1. Pt6Ga8Ge [R-3]: r²SCAN density of electronic states at εF 0.19 per eV per atom
2. Cs3NaAu2As2 [Pm]: r²SCAN+rVV10 heat of formation -0.6 eV per atom
3. Sc4Co3Pt [Pmmm]: r²SCAN scandium 3d density of states at the Fermi energy per eV per scandium atom 0.31, cobalt 3d density of states at the Fermi energy per eV per cobalt atom 0.12, platinum 5d density of states at the Fermi energy per eV per platinum atom 0.10
4. Ni6Cu5Si [Cmmm]: r²SCAN width of the photon-energy range with hyperbolic dispersion 0.00 eV, average imaginary part of the interband relative permittivity (800–2500 nm) 46
5. Nb8PdSi2Sb4 [I-42m]: r²SCAN size of the Sb NMR quadrupolar coupling CQ 79.7 MHz, highest ν_NQR(Sb) 23.8 MHz
6. Cs2SrPuO6 [Fm-3m]: HSE06 calculated minimum direct energy gap 2.47 eV, calculated Eg^SOC 1.92 eV, calculated direct band gap with SOC 1.96 eV
7. Fe4NiPt5 [P4/mmm]: r²SCAN imaginary part of the dielectric constant due to interband transitions at 0.5 eV 47, imaginary part of the dielectric constant due to interband transitions at 0.75 eV 24, imaginary part of the dielectric constant due to interband transitions at 1 eV 21, imaginary part of the dielectric constant due to interband transitions at 1.25 eV 21, imaginary part of the dielectric constant due to interband transitions at 1.5 eV 23, imaginary part of the dielectric constant due to interband transitions at 2 eV 29
8. BaAg2AuIn [Imm2]: r²SCAN C11 68.8 GPa, C12 42.5 GPa, C13 53.7 GPa, C22 71.5 GPa, C23 52.0 GPa, C33 81.9 GPa